Calculated properties

At the BEEF-vdW level, the (010) surface of Nb2W2Mo (space group Fmm2) (9.0 Å film) shows a calculated band-gap energy of 0.0 eV.